First-principles data

compound & system & method & length of the Re–F bond that is cleaved in the reaction [Å] & rhenium-fluorine bond order from Mayer analysis for the bond that the reaction breaks & length of the Al–C bond that is cleaved in the reaction [Å] & aluminum-carbon bond order from Mayer analysis for the bond that the reaction breaks & r_Re–C (bond formed during the reaction) [Å] & bond order (Mayer) of the Re–C bond formed on going from reactants to products \\
\hline
product adduct in the gas-phase ligand-exchange reaction of ReF$_6$ with Al(C$_2$H$_5$)$_3$ to give Re(C$_2$H$_5$)F$_5$ and Al(C$_2$H$_5$)$_2$F & multiplicity: doublet & ωB97X-D3(BJ) & 2.12 & 0.39 & 4.23 & 0.00 & 2.14 & 0.98 \\